Calculated properties

crystal; space group; case; method; remark; nearest-neighbor Co–O distance [Å]; radial force constant of the shortest Co–O pair [eV/Å²]; distance between Co and its 2nd closest neighboring O atom [Å]; k_stretch(Co–O) for the 2nd closest O atom to Co [eV/Å²]; separation between cobalt and its 3rd closest neighbouring oxygen atom [Å]; spring constant for stretching between cobalt and the 3rd closest oxygen atom [eV/Å²]
GaInO4Zn; R3m, No. 160; cobalt-for-zinc substitution, ordered cell, defect charge +1, 2S = 4; HSE; its small supercell probably lowers the symmetry; 1.85; 9.6; 1.89; 6.2; 1.92; 6.8